Calculated properties

## monoclinic manganese cobalt nickel selenide (MnCoNiSe3) in P21/m, monoclinic, 2D form, 1-layer-thick film
rVV10 results
remark: doubtful
density of electronic states g(E) within roughly 0.2 eV on either side of the Fermi level: 0.613 states/eV per atom
electron spin polarization in an energy window around E_F: 35.92 %
largest local magnetic moment (spin contribution): 2.776 Bohr magnetons